r2SCAN on HSE06 geometries gives Ca on Al's site next to Ca on Al's site in α-Al2O3 (space group R-3c) (charge -1, spin 1/2, about C1 symmetry, nucleus: Al with 6 O at 1.82 to 1.97 Å, 1.92 Å from the atom with the most spin) a quadrupole coupling constant C$_Q$(²⁷Al) of 3.68 MHz and a net spin within the atom's Voronoi cell of -0.007 electrons. PBEsol on HSE06 geometries predicts that the Pd$_{\mathrm{Al}}$ defect in AlN (charge 0, spin 3/2, about C3v symmetry, nucleus: Al with 4 N at 1.89 to 1.91 Å, 4.98 Å from the atom with the most spin) has a quadrupole coupling constant C$_Q$(²⁷Al) of 2.32 MHz and a net spin within the atom's Voronoi cell of 0.004 electrons. r2SCAN on HSE06 geometries predicts that the Al$_{\mathrm{C}}$–Va$_{\mathrm{C}}$ center in diamond (C) (charge -1, spin 1, about D3d symmetry, nucleus: Al with 6 C at 2.02 Å, part of the defect, 2.02 Å from the atom with the most spin) has a quadrupole coupling constant C$_Q$(²⁷Al) of -0.45 MHz and a net spin within the atom's Voronoi cell of 0.043 electrons. HSE predicts that Al on Si's site next to Te on Si's site in diamond cubic Si (space group Fd-3m) (charge 0, spin 1/2, about C3v symmetry, nucleus: Al with 3 Si at 2.40 Å and 1 Te at 2.69 Å, part of the defect, 4.27 Å from the atom with the most spin) (remark: the cell is far too small for this state) has a quadrupole coupling constant C$_Q$(²⁷Al) of 20.0 MHz, a quadrupolar asymmetry parameter η$_Q$ of 0.00, a net spin within the atom's Voronoi cell of 0.015 electrons, a s-projected spin magnetization within the atom's PAW sphere of 0.001 electrons and a N$_p$↑ − N$_p$↓ in the atom's PAW sphere of 0.003 electrons.